First-principles data

PBEsol run on β′-NbRu, under an applied pressure of 12 GPa finished: relative volume change = -4.189 %
PBEsol run on PbSrZrSnO6 (P4/mmm), under an applied pressure of 5 GPa finished: relative volume change = -2.838 %
rev-vdW-DF2 run on Mn2PBr (R3m), under an applied pressure of 1.5 GPa finished: relative volume change = -4.368 %
PBE run on Ti4O5 (I4/m), under an applied pressure of 3 GPa finished: relative volume change = -1.399 %